First-principles data

Crystal; Case; Theory; Remark; Result
Si DB (SiO2≡Si•) near the SiO2/strained Si0.75Ge0.25(110) interface (Si0.75Ge0.25 lattice-matched to Si); 1.4 Å into the amorphous SiO2 from interface 1, total charge 0, reaction: Si• + H2O → Si-OH + H; HSE06 hybrid DFT; "one path at one site in one model; the released atom ends up bonded, not free; an end point may not be fully relaxed; more than one step, with one saddle converged; not checked against measurements"; relative energy of the transition state (zero: separated neutral dangling bond and H2O gas molecule) 0.39 eV
Ga dangling bond back-bonded to three N atoms near the interface of Si3N4 on the polar faces of Al0.25Ga0.75N; 0.6 Å into the Al0.25Ga0.75N from interface 1, the metal face, (0001), of Al0.25Ga0.75N against Si3N4, total charge 0, reaction: Ga• + H2O → Ga-OH + H; HSE06 hybrid DFT; "one path at one site in one model; the bonds that change differ from those named; a higher saddle may be missing; not checked against measurements"; relative energy of the transition state (zero: separated neutral dangling bond and H2O gas molecule) 0.87 eV
a Si dangling bond (backed by two O and one Si) near the interface of SiO2 on Si(001) (model 2); 0.9 Å into the amorphous SiO2 from interface 1, total charge 0, reaction: Si• + H2O → Si-OH + H; HSE06 hybrid DFT; "one path at one site in one model; the bonds that change differ from those named; not checked against measurements"; "relative energy of the transition state (zero: separated neutral dangling bond and H2O gas molecule) 0.59 eV; final-state energy on the reaction path, measured from the unreacted neutral dangling bond and isolated H2O -0.06 eV"
a Si dangling bond (backed by three C) near the interface of Al2O3 on 4H-SiC(0001); 0.8 Å into the 4H-SiC from interface 1, the Si face, (0001), of 4H-SiC against Al2O3, total charge 0, reaction: Si• + H2O → Si-OH + H; r2SCAN+rVV10; "one path at one site in one model; an end point may not be fully relaxed; more than one step, with one saddle converged; not checked against measurements"; relative energy of the transition state (zero: separated neutral dangling bond and H2O gas molecule) -0.17 eV